the reaction MoO2Br2(g) + H2O(g) → Mo(s) + 3/2 O2(g) + 2 HBr(g)
functional: RPBE//rev-vdW-DF2
remark: this method missed its lab check, putting depositions too far uphill
reaction energy (electronic): 7.96 eV
reaction free energy ΔG(T = 200 °C, pi = 1 bar for each gas): 6.84 eV
reaction free energy ΔG(T = 300 °C, pi = 1 bar for each gas): 6.65 eV
reaction free energy ΔG(T = 400 °C, pi = 1 bar for each gas): 6.46 eV

TiSi in No. 62, disorder due to antisite defects, long-range atomic order 0.50, ordered limit 1, random limit 0
functional: r2SCAN on PBEsol geometries
remark: run without spin, though such a defect may be magnetic; the lattice partly rebuilt itself on relaxing; a cell changed shape, which a film might not allow
approximate Ti share of the projected DOS at the Fermi level: 93 %
approximate Si share of the projected DOS at the Fermi level: 7 %

electron-impact cracking of CF3COOH gas to CF3CO⁺ + OH + 2e⁻, parent molecule: trifluoroacetic acid
functional: B2GP-PLYP-D3(BJ)//ωB97X-D3(BJ)
remark: this method's mean absolute error is over its lab check's limit
0 K thermochemical limit for the reaction: 13.18 eV

4H-SiC in No. 186, Ag_i, using elemental reference phases for the atomic chemical potentials
functional: rev-vdW-DF2 with HSE06 band edges
remark: a lower state may be missing; not checked against measurements
formation energy with the Fermi level at midgap: 9.73 eV
equilibrium charge state for a mid-gap Fermi level: 1 e